gas-phase dissociative ionization e⁻ + La(vinyl)Cl2 → LaCl2 + C2H3⁺ + 2 e⁻; PBE0-D3(BJ)//ωB97X-D3(BJ) (remark: not checked against measurements); thermodynamic threshold energy at 0 K 12.02 eV
Zn in place of one Ni atom 2.1 Å below the Al/Ni-terminated NiAl(110) surface; RPBE on rescaled rev-vdW-DF2 geometries (remark: the same calculation in rev-vdW-DF2 missed its lab check on pure metals); incorporation energy of Zn in place of Ni with respect to crystalline Zn and ferromagnetic crystalline Ni 1.27 eV; ΔE_seg (this site minus the equivalent site at 4.2 Å depth) -0.22 eV
dissociation of adsorbed CH₃NH into adsorbed CH₃N and H on Mo(111); RPBE//rev-vdW-DF2 (remark: not checked against measurements); energy of reaction with all species adsorbed separately -0.02 eV
W [Im3̄m], slip by 1/2[1-11] on (110), ε_⊥ = +3% (tension positive), energies as enthalpies at the resulting constant normal stress; PBEsol on r2SCAN geometries (remark: not checked against measurements); unstable SFE with out-of-plane relaxation only 1536 mJ/m²
gas-phase dissociation SiMe2(tBu) → SiMe2 + tBu; CCSD(T)//ωB97X-D3(BJ) (remark: not checked against measurements); bond dissociation energy (BDE) at 0 K 2.31 eV
a-Al₂O₃ on a-InGaZnO₄, model's 4 O atoms bonded to two Al and one In in the amorphous Al2O3 in a stack; PBEsol on HSE06 geometries (remark: atoms' shifts narrowly missed their lab check; one small model of the interface; the band offset between the layers probably has the wrong sign); mean initial-state ΔBE(O 1s) relative to the a-InGaZnO₄ interior average -0.80 eV; minimum initial-state O 1s core-level shift relative to the mean line inside the amorphous InGaZnO₄ -1.18 eV; maximum initial-state O 1s binding energy minus the corresponding average inside the amorphous InGaZnO₄ -0.60 eV
Dy2O3 [Ia-3], C on Dy's site, on the 24d site with 6 O neighbours at a mean 2.28 Å; r2SCAN with HSE06 band edges (remark: the host's gap may be too narrow; this method missed its lab check; 4f levels left out); transition level (+/-) above E_v 3.55 eV; transition level (+/-) below E_c 1.90 eV
an O vacancy holding one H in amorphous InGaZnO4 (cooled at 3 K/ps), charge -1, with H bonded to Zn at 1.56 Å, and 2.57 Å from the nearest O; r²SCAN (remark: a learned potential made the glass; this method's wavenumbers just missed their lab check); highest harmonic wavenumber of H 1747 1/cm; Bader charge of H -0.40 e
amorphous Si3N4 with 4.3 NH2 and 4.3 NH per nm², reaction [CHO2]* + MoO2Cl2 → Cl* + [CHO2]MoO2Cl at a full inhibitor layer of HCOOH (bound by HCOOH + NH2* → CHO2* + NH3; 4.3 per nm²), less one molecule per cell,, 1.16 nm² cell, gas at 10 Pa; transition-state theory on r2SCAN+rVV10 (remark: not checked against measurements; an unconfirmed saddle; its edge-sharing tetrahedra may be unusually reactive; one patch of a glass that a learned potential made; the separated products may be too high; the slab has a lower form; with estimated vibrations); lg(r_net / s⁻¹) per site, competing pathways excluded, T = 250 °C -5.8; lg(r_net / s⁻¹) per site, competing pathways excluded, T = 400 °C -4.4; lg(r_net / s⁻¹) per site, competing pathways excluded, T = 550 °C -3.6
the reaction Al(N(CH3)2)2F* → Al(N(CH3)2)F* + N(CH3)2* on Al-terminated Al3Ta(110); harmonic transition-state theory on optB88-vdW//rev-vdW-DF2 (remark: the same calculation in rev-vdW-DF2 missed its lab check on barriers); decadic logarithm of the forward rate coefficient in s⁻¹ at 200 °C 2.8; decadic logarithm of the forward rate coefficient in s⁻¹ at 300 °C 4.6; decadic logarithm of the forward rate coefficient in s⁻¹ at 400 °C 5.9; log10 of the reverse rate coefficient in s⁻¹ per surface site at 300 °C, for unit coverages of the reacting species 7.9; log10 of the probability of reaction per surface impingement from the gas at 300 °C 0.0
wurtzite AlN alloyed with Mg and Mo at 12.5% and 4.17% of the cation sites, respectively, fully relaxed, single Al₄₀Mg₆Mo₂N₄₈ SQS, single domain; LDA (remark: not checked against measurements); piezoelectric modulus e33 2.08 C/m2; piezoelectric modulus e31 -0.68 C/m2; piezoelectric modulus e15 -0.31 C/m2; e31,eff of a substrate-clamped thin film -1.54 C/m2
RuSi [Pm3̄m], F-on-Ru substitution; r2SCAN + defect scattering theory (remark: not checked against measurements); Δρ_0/c in the dilute limit 11.3 μΩ cm per at.%
H-covered Si(001)-2×1 with unrebonded SB steps, reaction SiH4(g) + H* → SiH3* + H2(g) (exchange with a surface group; the molecule's Si atom gives one of its own H atoms to the leaving group, and takes the surface's) at a surface Si atom at a step's edge, 4.73 nm² surface cell; r2SCAN+rVV10; TS distance between the two Si atoms that become bonded 3.74 Å; d(Si–H) at the TS (bond formed) 2.79 Å; TS distance between the two H atoms that become bonded 1.14 Å; length of the shortest of 3 scissile Si–H bonds in the TS geometry 1.50 Å; length of the longest of 3 scissile Si–H bonds in the TS geometry 1.64 Å; lower bound on the TS imaginary frequency 1059 1/cm
HfO2/SiO2 on Si(001) (model 2), Si atom (bonded to 3 Si at 2.34 to 2.40 Å; 0.0 Å from the defect's centre; 0.6 Å into the Si from the Si/SiO2 interface at the channel's lower face) at a Si dangling bond (backed by three Si) (charge 0; spin moment 1 μB; 0.6 Å into the Si from the Si/SiO2 interface at the channel's lower face) in a stack; HSE (remark: one small model of the interface); ground-state IAO charge of Si -0.03 e
polar orthorhombic (space group No. 29) Hf₀.₅Zr₀.₅O₂ with Sc on 6.25% of cation sites, compensating V_O on 1.56% and uncompensated V_O on 1.56% of O sites, no applied stress, one quasirandom Hf₁₅Zr₁₅Sc₂O₆₂ supercell, single-domain homogeneous reversal by way of the T phase (P4_2/nmc); GGA-PBEsol (remark: the same calculation in r2SCAN+rVV10 missed its lab check; real films switch at far lower fields); E_c,int from the path's maximum slope, forward direction 11.2 MV/cm; intrinsic E_c from the steepest slope of the path (backward) 9.7 MV/cm
OH-terminated α-cristobalite SiO₂(101) with 4.9 single Si-OH groups per nm², band of the O-H stretch of hydrogen-bonded OH bonded to Si (the higher in wavenumber of 2 such; one mode per cell) at the reacting site after the step O-H* + Mo(NtBu)2(NMe2)2 → O-Mo(NtBu)2(NMe2)* + HNMe2, cell area 1.6 nm²; r2SCAN+rVV10 (remark: not checked against measurements; the product may have lower forms); IR intensity per cell from the dynamic dipole normal to the surface 18 km/mol
amorphous In-Ga-Zn-O (In:Ga:Zn = 2:3:1), In atom (neighbours O at 2.07, 2.08, 2.11, 2.20, 2.27 and 2.35 Å; nearest metal In at 3.03 Å; 3.05 Å from the defect) at interstitial H (charge +1; as a hydroxyl; nearest metals In at 2.7 Å, In at 2.8 Å, In at 2.9 Å, In at 2.9 Å and In at 3.0 Å); HSE06 on r2SCAN geometries (remark: such values missed their lab check, which had only other elements; a learned potential made the glass); quadrupole coupling constant C_Q of ¹¹⁵In 201 MHz; EFG asymmetry parameter η 0.37
wet-chemical oxidation of silicon by an aqueous HCl/H₂O₂ mixture as modeled at the Si-Si bond of the Si(SiH₃)₂(OH)-SiH₃ cluster, 3 additional explicit water molecules, 1 M preassociated etchant, stepwise oxidation; PBE0-D3(BJ)/SMD//B3LYP-D4 (remark: this method missed its lab check); relative Gibbs energy of the pre-reactive complex (25 °C, separated reactants as zero) 15.0 kJ mol⁻¹; Gibbs energy of activation for TS1 measured from the separated reactants (Si-O formation and H transfer, 25 °C) 100.4 kJ mol⁻¹; relative Gibbs energy of the intermediate adduct (25 °C, separated reactants taken as zero) 93.2 kJ mol⁻¹; free energy of the second transition state (formation of the Si-O bond, cleavage of the Si-Si and O-O bonds and 2 hydrogen transfers) with respect to the isolated reactants at 25 °C 102.9 kJ mol⁻¹; Gibbs free energy of the product complex relative to the separated reactants at 25 °C -488.9 kJ mol⁻¹
w-AlN, O-on-N substitution adjacent to an Al vacancy, most favourable atomic arrangement for each defect charge; HSE (remark: the spin is unsure; not checked against measurements); acceptor level (0/-) above E_v 1.96 eV; pressure derivative of the (0/-1) level position above the valence-band maximum 3 meV/GPa; pressure derivative of the (0/-1) level depth below the conduction-band minimum 40 meV/GPa
gas-phase reaction e + ZnCl₂(PH₃) → ZnCl(PH₃) + Cl⁺ + 2e; r2SCAN-D4//ωB97X-D3(BJ) (remark: not checked against measurements); thermodynamic threshold energy at 0 K 17.53 eV
tetragonal (P42/nmc) Hf0.5Zr0.5O2 with Ca on 6.25% of the cation sites and compensating vacancies on 3.12% of the O sites, clamped to the polar phase's (001) plane at -2% biaxial strain, in its own lowest orientation, one quasi-random Hf15Zr15Ca2O62 cell; r2SCAN+rVV10 (remark: the tetragonal cell is distorted, and is tetragonal only on average); density 8.034 g/cm^3; effective infrared-active mode frequency 262 1/cm
thermal ALD of RuAl on Al-terminated RuAl(100) from Ru(EtCp)2, then Al(CH3)2Cl, then H2, doses: 10 Pa for 2 s then 100 Pa for 10 s then 100 Pa for 10 s, with 5 s purges; a mean-field microkinetic model on RPBE//rev-vdW-DF2 (worse than guessing on published processes) (remark: this model missed its lab check; depends on steps whose barriers are unknown; the model has no sink for the precursor's carbon, so any that stays limits growth; no growth of RuAl, with solid C favoured; that may be false, as this functional puts deposition too far uphill; not yet steady); net Al deposition per ALD cycle at 200 °C 0.015 atoms/nm²; net Ru deposition per ALD cycle at 200 °C 0.00 atoms/nm²
amorphous In2O3, O atom (bonded to 4 In at 2.09 to 2.32 Å) (the higher in coupling of 2 such), defect-free, quenched sample 2; r2SCAN with semicore states (remark: such values missed their lab check; a learned potential made the glass); electric quadrupole coupling constant C_Q of the O-17 nucleus -1.97 MHz
bare (111) face of copper, reaction HBpin → C6H12BO2* + H* (by C-H scission; HBpin = pinacolborane), 0.88 nm² slab cell, gas phase at 10 Pa; transition-state theory on rev-vdW-DF2//r2SCAN+rVV10 (remark: this method missed its lab check on sticking probabilities; with estimated vibrations); log10(k/s⁻¹) from the adsorbed state at 250 °C 0.1
NiSi₂ [Fm3̄m], free-standing 0.62 nm thick (111) film, 6-atomic-layer slab, Si-terminated on both sides, unrelaxed spacing of 0.78 Å to the subsurface Ni layer, ordered H adlayer of 8 atoms/nm² on the top surface; PBEsol on rescaled r2SCAN geometries (remark: not checked against measurements); surface binding energy per adsorbed H atom with respect to ½ H₂ (negative if favourable, not ZPE-corrected) -0.18 eV
rock-salt MgO, interstitial Na; DD-RSH-CAM (remark: this charge state isn't settled); shortest Na–O bond length, q = +1 1.95 Å; shortest Na–O bond length, q = 0 1.96 Å
amorphous oxide of Ga and Zn in the atomic ratio 1:1, O atom (bonded to 2 Ga and 1 Zn; 3.57 Å from the defect) at an O vacancy (charge 0; the missing O was bonded to 1 Ga and 3 Zn; nearest metals Ga at 1.6 Å, Zn at 1.8 Å, Zn at 2.5 Å, Zn at 2.7 Å and Ga at 3.6 Å); LAK on r2SCAN geometries (remark: such values missed their lab check; a learned potential made the glass); electric quadrupole coupling constant C_Q of the O-17 nucleus 4.72 MHz
near-interface H interstitial at Al₂O₃ on Al₀.₂₅Ga₀.₇₅N(0001), 4.6 Å into the Al0.25Ga0.75N from interface 1, the Ga face, (0001), of Al0.25Ga0.75N against Al2O3, bonded to 1 N at charge +1, bonded to 1 Al + 2 Ga at charge -1; HISS (remark: one site in one model; a metastable level in HSE06; the H stays a proton, with its electrons on the stack's own atoms; the same calculation in HSE06 missed its lab check); (+1/0) charge transition level above the VBM of Al₀.₂₅Ga₀.₇₅N 4.32 eV
3-layer WS₂ with AbA BcB CaC stacking, site order bottom to top, uppercase = anion, E_ext = D/ε0 along +z (up), fixed ions; r2SCAN+rVV10 (remark: not checked against measurements); perpendicular electronic 2D polarizability α_2D/ε_0 (slope of potential step vs. external field) 15.30 Å
2H-WSe₂ [P6₃/mmc], Au-on-W substitution; DD-RSH-CAM; shortest Au–Se bond length, q = -2 2.46 Å; off-centre displacement of the Au atom at charge -2 0.63 Å
clean c-TaN(100) substrate, distorted, after InCl₃ adsorption, non-dissociative adsorption, θ = 0.65 nm⁻²; r2SCAN+rVV10 (remark: this method missed its lab check; partly dissociated, with a bond stretched by over 18%; the thin slab distorts; counts from the monomer, though the vapour can be largely dimers; the surface is metastable, as it has a lower form; at best metastable, as a reacted form is lower in r2SCAN+rVV10); adsorption energy, negative when adsorption is favourable -5.33 eV
ion-pair dissociation of gaseous LiF into Li⁺ and F⁻ by electron impact; ωB97M-V//ωB97X-D3(BJ) (remark: not checked against measurements); thermodynamic threshold energy at 0 K 7.90 eV